Calculated properties

Calculations on Ti4MoN4(100) surface (space group #87) (6.6 Å thick layer) with PET-MAD-S 1.6 (machine-learned potential) yield a surface formation energy of 2.55 J/m².

Calculations on the (10-10) surface of Ti3Ni3Ge2Si (space group P-62m) (5.3 Å film) with hybrid DFT (HSE06) (remark: doubtful: it includes the strain energy of another functional's geometry) yield a surface formation energy of 2.49 J/m².

Calculations on ordered Si1.5Ge0.5C(010) surface (space group #8) (9.3 Å thick layer) with DFT (PBEsol) yield a surface formation energy of 1.35 J/m².

Calculations on CsHS2O7(010) surface (space group #2) (7.6 Å thick layer) with DFT (r2SCAN) yield a surface formation energy of 0.10 J/m².

With DFT (PBEsol), we obtain for Hf4InC2As(11-20) surface (space group #187) (8.3 Å thick layer) a surface formation energy of 2.31 J/m².

Calculations on CaIrInGa2Al(001) surface (space group #51) (7.1 Å thick layer) with SevenNet-l3i5 (machine-learned potential) yield a surface formation energy of 0.51 J/m².

Calculations on Y2ZrN3(10-10) surface (space group #164) (8.7 Å thick layer) with hybrid DFT (HSE06) (remark: doubtful: it includes the strain energy of another functional's geometry) yield a surface formation energy of 2.30 J/m².

With DFT (PBEsol), we obtain for the (100) surface of Co2ZrGe2 (space group I4/mmm) (3.8 Å film) a surface formation energy of 2.04 J/m².

With hybrid DFT (HSE06), we obtain for the (11-20) surface of LaAuGe (space group P-6m2) (8.8 Å film) (remark: doubtful: it includes the strain energy of another functional's geometry) a surface formation energy of 1.17 J/m².

Calculations on Ca2Pd2Ge(010) surface (space group #15) (11.2 Å thick layer) with rev-vdW-DF2 (remark: doubtful: it includes the strain energy of another functional's geometry) yield a surface formation energy of 1.15 J/m².

With r2SCAN+SOC, we obtain for the (110) surface of Y4NbN5 (space group I4) (10.6 Å film) (remark: doubtful: it includes the strain energy of another functional's geometry) a surface formation energy of 1.83 J/m².

Calculations on Hf6AlAs2(10-10) surface (space group #189) (6.3 Å thick layer) with DFT (r2SCAN) yield a surface formation energy of 1.80 J/m².

With SevenNet-0 (machine-learned potential), we obtain for the (110) surface of Hf4IrAu (space group P4/mmm) (6.8 Å film) a surface formation energy of 1.56 J/m².

With hybrid DFT (HSE06), we obtain for SrTiNiAs2(100) surface (space group #119) (5.9 Å thick layer) (remark: doubtful: it includes the strain energy of another functional's geometry) a surface formation energy of 1.24 J/m².

Calculations on SrAg2GaSn(010) surface (space group #44) (9.0 Å thick layer) with BLYP (remark: doubtful: it includes the strain energy of another functional's geometry) yield a surface formation energy of 0.54 J/m².

Calculations on Cd2HgSeTe2(010) surface (space group #8) (4.5 Å thick layer) with hybrid DFT (HSE06) yield a surface formation energy of 0.16 J/m².

With optB88-vdW, we obtain for Ca2In2Bi3(001) surface (space group #12) (10.5 Å thick layer) (remark: doubtful: it includes the strain energy of another functional's geometry) a surface formation energy of 0.42 J/m².

Calculations on the (110) surface of Ba3Mg4La (space group P4/mmm) (8.8 Å film) with hybrid DFT (HSE06) (remark: doubtful: it includes the strain energy of another functional's geometry) yield a surface formation energy of 0.51 J/m².

Calculations on BaMg3Ga2(100) surface (space group #12) (7.7 Å thick layer) with HSE03 (remark: doubtful: it includes the strain energy of another functional's geometry) yield a surface formation energy of 0.67 J/m².

Calculations on Ba2AuN2(010) surface (space group #15) (4.3 Å thick layer) with hybrid DFT (HSE06) (remark: doubtful: it includes the strain energy of another functional's geometry) yield a surface formation energy of 0.45 J/m².

With DFT (r2SCAN), we obtain for ordered Cd0.5Zn0.5S(100) surface (space group #33) (10.2 Å thick layer) a surface formation energy of 0.45 J/m².

Calculations on the (11-20) surface of Ga2Al2N3P (space group R3m) (4.9 Å film) with hybrid DFT (HSE06) (remark: doubtful: it includes the strain energy of another functional's geometry) yield a surface formation energy of 1.21 J/m².

With DFT (PBEsol), we obtain for NiCu(100) surface (space group #62) (3.5 Å thick layer) a surface formation energy of 2.22 J/m².

With DFT (PBEsol), we obtain for Co3CuAl2(110) surface (space group #99) (3.9 Å thick layer) a surface formation energy of 1.98 J/m².

With DFT (LDA), we obtain for Sc4AsTe3(100) surface (space group #139) (11.4 Å thick layer) (remark: doubtful: it includes the strain energy of another functional's geometry) a surface formation energy of 0.59 J/m².

With vdW-DF-cx, we obtain for SrCu3(11-20) surface (space group #166) (8.3 Å thick layer) a surface formation energy of 1.33 J/m².

Calculations on Au8ZnAl2(001) surface (space group #2) (19.8 Å thick layer) with DFT (r2SCAN) (remark: doubtful: it includes the strain energy of another functional's geometry) yield a surface formation energy of 0.91 J/m².

Calculations on La2CoPtGe4(010) surface (space group #38) (10.7 Å thick layer) with DFT (PBEsol) yield a surface formation energy of 1.37 J/m².

With DFT (PBEsol), we obtain for Ni2Au3CuSn6(11-20) surface (space group #162) (10.7 Å thick layer) a surface formation energy of 0.95 J/m².

With DFT (PBEsol), we obtain for Ca4Se3(10-11) surface (space group #166) (3.5 Å thick layer) a surface formation energy of 0.68 J/m².

Calculations on MnNi3(0001) surface (space group #194) (6.1 Å thick layer) with AM05 (remark: doubtful: it includes the strain energy of another functional's geometry) yield a surface formation energy of 2.67 J/m².

With DFT (r2SCAN), we obtain for CaLa2Ni4Ga2(001) surface (space group #12) (8.0 Å thick layer) a surface formation energy of 1.03 J/m².